Simulation summary

When NiCp2 adsorbed on Ir(111), with a quarter layer of O in fcc hollows (2×2) (coverage 0.98 per nm², intact) is calculated with vdW-DF2 (remark: partly dissociated, with a bond stretched by over 18%), the shortest bond from adsorbate Ni to surface Ir is 2.56 Å.